crystal & symmetry & case & method & remark & result \\
\hline
amorphous SiO2 with 4.1 OH per nm² & - & reaction O-H* + AlMe2(OiPr) → O-AlMe(OiPr)* + CH4 (AlMe2(OiPr) = isopropoxodimethylaluminium) at a full inhibitor layer of (dimethylamino)trimethylsilane (bound by SiMe3(NMe2) + H* → SiC3H9* + C2H7N; 2.8 per nm²), less one molecule per cell,, 1.45 nm² cell & optB88-vdW//r2SCAN+rVV10 & not checked against measurements; one patch of a glass that a learned potential made; the slab has a lower form & energy of the adsorbed products relative to the separated reactants -2.20 eV \\
gaseous TiCl3(NEtMe) & - & name: trichloro(ethylmethylamido)titanium & ωB97M-V//ωB97X-D3(BJ) & the ion is at best metastable & energy of the optimised cation relative to the vertically ionised molecule -0.63 eV \\
intermediate in the aqueous cleavage of the Si-O bond of SiH3-OSiH3 (a cluster model of hydrogen silsesquioxane) by water & - & 3 further explicit waters, in pure water, associative path; at this point: adduct & B3LYP-D4/C-PCM & - & d(Si–O) for the bond to the leaving group 1.870 Å \\
hydroxylated monoclinic HfO2(-111), with 2.3 terminal OH and 2.3 bridging OH per nm² & - & N atom (bonded to 2 C and Hf, and to Hf of the surface) of intact adsorbed HfCp(NMe2)3, coverage 0.76 per nm² & HSE06 ΔSCF on r2SCAN+rVV10 geometries & not checked against measurements & N 1s core-level shift (CLS) from the N site with 2 C and one Hf as bonded neighbors in gas-phase Hf(C5H5)(NMe2)3 0.92 eV \\
interstitial H in amorphous In-Ga-Zn oxide (In:Ga:Zn = 3:1:1) & - & 168-atom sample no. 2 & HSE06 (relaxed in HSE06) & a learned potential made the glass; the activation energy is too high, to judge by measurements; the highest saddle's energy is only estimated & minimax barrier for long-range diffusion starting at the lowest-energy site, charge state +1 1.44 eV \\
nickel & Fm$\bar{3}$m & O adatom on the (111) surface, unreconstructed, with the A step (close-packed, with a square microfacet), on the vicinal (557) surface with terraces 12.0 Å wide, one O per 7.3 Å of step, with O at the step, bonded to 1 Ni of the step's edge & DFT (PBEsol) & not checked against measurements; on a coarse k-mesh; may be a saddle & relative energy ΔE with respect to the preferred site at the step 1.72 eV \\
gaseous ZnH(SiH3) & - & name: hydrido(silyl)zinc & r2SCAN-D4//ωB97X-D3(BJ) & not checked against measurements & vertical ionization energy 9.44 eV; adiabatic ionization energy (AIE) 8.94 eV; EA_adiab 0.20 eV; VDE (anion) 0.84 eV \\
isolated neutral Ga–As atom pair & - & lowest electronic state found, relative to the separate atoms & scalar-relativistic r2SCAN & not checked against measurements & two-body interaction energy at 2 Å separation -1.261 eV; two-body interaction energy at 2.2 Å separation -1.932 eV \\